compound & system & functional & remark & result \\
\hline
HiPr-amd adsorbed on Al/Cu-terminated η2-CuAl(001) (axes b < c < a) & HiPr-amd: N,N'-diisopropylacetamidine & optB88-vdW//rev-vdW-DF2 & the same calculation in rev-vdW-DF2 missed its lab check on binding energies & harmonic free energy of adsorption at 10 Pa (200 °C) -0.61 eV; harmonic free energy of adsorption at 10 Pa (300 °C) -0.27 eV; harmonic free energy of adsorption at 10 Pa (400 °C) 0.05 eV \\
pristine m-HfO$_{2}$($\bar{1}$11) surface & band of the symmetric Si-C stretch of CH3 bonded to Si (one mode per cell) at the reacting site after the step SiMe3Cl → SiMe3* + Cl*, computational cell 1.3 nm² in area & GGA-PBEsol & such values missed their lab check in r2SCAN+rVV10; the product may have lower forms & harmonic wavenumber 609 cm-1 \\
amorphous Si$_{40}$C$_{44}$H$_{60}$ (SiC:H, [H] = 42 at.%) & reaction Si-Si + CH3OH → Si-OCH3 + H-Si of one molecule with one Si-Si bond, reaction at one typical bond 2.47 Å long, with 3 C and 1 Si around the attacked silicon and 3 C and 1 Si around the outgoing one, whose remaining bonds lie 94°, 119° and 126° from the reacting bond & rev-vdW-DF2 on r2SCAN+rVV10 geometries & the same calculation in r2SCAN+rVV10 missed its lab check on reaction energies; the glass is a bond-switching model & reaction energy (from the free gas and the empty glass, negative if favourable) 0.95 eV \\
hydroxylated α-cristobalite SiO$_{2}$(101) with 4.9 single silanols per nm² & reaction O-La(iPrCp)2* + O3 → O-La(iPrCp)(iPrCpO3)* (oxidant's insertion; following O-H* + La(iPrCp)3 → O-La(iPrCp)2* + iPrCpH; the grafted La is bonded to two O and two OH of the surface), slab model with a 1.63 nm² lateral cell & HSE06-D3(BJ)//r2SCAN+rVV10 & not checked against measurements; other bonds change too; the reference surface relaxed to a lower form & reaction energy (from the separated reactants to the product) -2.58 eV \\
(CH$_{3}$)$_{3}$CNH$_{2}$(ads) → CH$_{3}$C(CH$_{2}$)(CH$_{3}$)NH$_{2}$(ads) + H(ads) on Ru(0001) at a Cl precoverage of 5.9 nm⁻² & slab area 1.02 × 10⁻¹⁴ cm² per cell & RPBE//rev-vdW-DF2 & any barrier to entering the layer is left out & energy of the transition state relative to the gas-phase reactant 1.30 eV \\
AlI* on Al/Ir-terminated IrAl(110) precovered with 7.8 Cl*/nm² & slab area 1.02 × 10⁻¹⁴ cm² per cell & rev-vdW-DF2 & the layer rearranges into a higher form than its reference, and a lower one may exist & net Bader charge on the adsorbate 1.46 e; work function change on adsorption 0.35 eV; highest harmonic wavenumber of the adsorbate 387 cm-1 \\
gaseous Te(tBu)Cl⁺ & doublet, cation of: (tert-butyl)chlorotellurium & ωB97X-D3(BJ) & - & Te-C distance (center to ligand) 2.154 Å; Te-Cl distance 2.247 Å; C-Te-Cl angle 100 degrees \\
tetragonal (P42/nmc) Hf0.5Zr0.5O2 with Al on 3.12% of the cation sites and P on 3.12% of the cation sites & stress-free, one quasi-random Hf15Zr15AlPO64 cell & DFT-LDA & not checked against measurements; the tetragonal cell is distorted, and is tetragonal only on average & shortest edge of the pseudocubic cell 5.009 Å; middle edge of the pseudocubic cell 5.014 Å; longest edge of the pseudocubic cell 5.097 Å \\